formula; symmetry; case; functional; remark; result
Si2CN4; Aea2, No. 41; interstitial oxygen; r2SCAN; -; "shortest O–N bond length, q = 0 1.49 Å; shortest O–Si bond length, q = -2 1.68 Å"
the gas-phase dissociative electron attachment e⁻ + SiH(SH) → SiH⁻ + SH; -; -; ωB97M-V//ωB97X-D3(BJ); not checked against measurements; thermodynamic energy threshold E_thr at 0 K 2.74 eV